[r²SCAN] YPu4O10 [I4/m]: volume = 12.8 Å³/atom